- (100) MnLaAs surface (P4/nmm), 10.0 Å thin film: DFT (PBEsol) surface energy 1.09 J/m2
- D022 VAl3 (I4/mmm), (100) surface, 3.8 Å film: r2SCAN meta-GGA (remark: doubtful: it includes the strain energy of another functional's geometry) surface energy 1.96 J/m2
- (10-10) Nb2TaN3 surface (P-62m), 4.5 Å thin film: DFT (PBE) surface energy 2.47 J/m2
- dimanganese antimonide (Mn2Sb) (P4/nmm), (100) face, 9.7 Å thin film: DFT-LDA (remark: not the ground state; doubtful: it includes the strain energy of another functional's geometry) surface energy 1.80 J/m2